When Sn₂TeI₂ (R3̄m) is calculated with hybrid DFT (HSE06), the calculated Eg (direct) is 1.24 eV. We ran Boltzmann equation in r²SCAN on YWB₄ (P6/mmm) (remark: without scattering by electrons; metallic, and in good metals electrons carry most of the heat; the lattice part leaves out scattering by electrons, so may be too high) and found that its κL anisotropy (max/min) at 300 K from the r²SCAN phonon BTE is 3.00, its smallest principal value of the lattice thermal conductivity tensor at 300 K from the Boltzmann transport equation with r²SCAN is 15.82 W/(m K) and its mean phonon thermal conductivity at 300 K calculated with the r2SCAN functional is 36.9 W/(m K). We ran r²SCAN+rVV10 on Hg₂PoSe (111) (P2/m) and found that its specific surface energy is 0.24 J m⁻². When K₆LiCu₃Si₂As₆ (R32) is calculated with DFT (r2SCAN), the calculated Kane energy at the minimum direct band gap is 0.07 eV. We ran r²SCAN+rVV10 on HgSn₈ (301) (Pmm2) (remark: may be polar) and found that its specific surface energy is 0.69 J m⁻². We ran r²SCAN+rVV10 on CsBiSb (C2/m) and found that its formation energy from the elements is -0.39 eV atom⁻¹. When LuWB₄ (Cmmm) is calculated with hybrid DFT (HSE06), the magnetic moment per atom is 0.00 μB per atom. We ran r²SCAN+rVV10 on LiIn₄P₃TeS (001) (Imm2) (remark: may be polar) and found that its specific surface energy is 0.75 J m⁻². We ran r²SCAN+rVV10 on ammoniated mercury (Pmma) and found that its cell volume per atom is 14.9 Å3/atom. We ran r²SCANh on CaCdTi₂O₆ (P2₁/m) and found that its ε∞ is 5.56, its min ω_opt(Γ) is -87 cm-1 and its highest Γ-point phonon frequency including LO–TO splitting is 817 cm-1. We ran DFT (r2SCAN) on Sc4Zr3NbN8 (R-3m) and found that its cell volume per atom is 11.5 Å3/atom. When chalcopyrite ZnGeSb₂ is calculated with hybrid DFT (HSE06), the cell volume per atom is 28.6 Å3/atom. We ran r²SCAN+rVV10 on ZrTaAsS (P3m1) and found that its calculated electronic band gap is 0.00 eV. We ran r²SCAN+U on Lu2CrSbO7 (C2/c) and found that its calculated electronic band gap is 2.64 eV. When AgHgAsF₆ (P3) (without spin polarization) is calculated with r²SCAN+rVV10, the formation energy from the elements is -1.85 eV atom⁻¹. When FeCo₂Ni₃Pt₃ (C2) (transition: Curie) is calculated with r²SCAN linear response, Monte Carlo, the linear-response Curie temperature TC is 1158 K. We ran DFT (r2SCAN) on ZnGa₂SnN₄ (010) (Pc) and found that its specific surface energy is 1.43 J m⁻². When Mg4Pt4GeSb3 (P-43m) is calculated with r²SCAN+rVV10, the magnetic moment per atom is 0.00 μB per atom. We ran hybrid DFT (HSE06) on AgZn₄Pd₂AuO₈ (Pmmm) and found that its formation energy from the elements is -0.88 eV atom⁻¹. When gallium nitride (P4₂/mnm) (temperature: 300) is calculated with hybrid DFT (HSE06), the BTE-predicted c-direction phonon thermal conductivity κph at 300 K in HSE06 is 188.67 W/(m K) and the HSE06 gain in phonon thermal conductivity at 300 K on removing isotope scattering is 7.8 %. Measurements on GaN (P63mc) find a thermal conductivity of 2 W/(cm K) (single crystal, 1e+18 carriers per cm³, along c, 298 K, n-type, laser flash). When SrNiH3 (P63/mmc) is calculated with DFT (r2SCAN), the calculated electronic band gap is 0.00 eV. We ran Boltzmann equation in r²SCAN+rVV10 on RbAgHgTe2 (Pnma) (temperature: 300) and found that its mean fractional phonon linewidth at T = 300 K from r²SCAN Boltzmann transport calculations is 9.48 %. We ran DFT (r2SCAN) on Al20Si4P15 (Pmma) and found that its formation energy from the elements is -0.53 eV atom⁻¹. We ran DFT (r2SCAN) on palladium pyrophosphate (C2/c) and found that its shear modulus μ is 30 GPa and its tensile modulus is 78 GPa. We ran r²SCAN with the coupling to phonons on Ti2GaN (P63/mmc) (spin-orbit: if heavy) and found that its Sommerfeld constant from r2SCAN with any spin-orbit coupling correction included is 5.03 mJ/(mol K²). When BiAlSe₂ (011̄5) (R3̄m) is calculated with r²SCAN+rVV10, the work function is 4.86 eV. We ran hybrid DFT (HSE06) on FeRuP₈ (C2) and found that its calculated electronic band gap is 1.73 eV. When AgNbSe3 (Pnma) is calculated with r²SCAN+rVV10, the cell volume per atom is 25.0 Å3/atom. We ran HSEsol, of the electrons alone, at long wavelengths on GeSe (P63mc) and found that its birefringence δ is 0.933 and its optical index n is 2.485. Measurements on GeSe (Pnma) find a refractive index of 4.25 (at 589 nm). When Mg₂CrH₆ (C2/c) (wavelength: 193) is calculated with HSE06 with independent particles, the absorption coefficient α at λ = 193 nm from the HSE06 band structure is 55.84 per μm and the ion-clamped IPA dielectric constant computed on HSE06 bands is 5.20. We ran rev-vdW-DF2 on TiNbS₄ (C2/m) and found that its density is 3.93 g/cm³, its formation energy ΔEcp relative to the most competing phases is 23 meV/atom and its density of states at the Fermi level is 0.40 per eV per atom. When Cu₂TiSe₃ (C222) (temperature: 300) is calculated with Boltzmann equation in r²SCAN+rVV10, the Tr(κL)/3 at 300 K from DFT (r2SCAN) and the Boltzmann transport equation is 1.48 W/(m K), the smallest principal value of the lattice thermal conductivity tensor at 300 K from the Boltzmann transport equation with r²SCAN is 0.77 W/(m K), the κL anisotropy (max/min) at 300 K from the r²SCAN phonon BTE is 2.62, the mean fractional phonon linewidth at T = 300 K from r²SCAN Boltzmann transport calculations is 5.29 % and the off-diagonal fraction κOD/κL at 300 K (BTE, r2SCAN) is 8.82 %.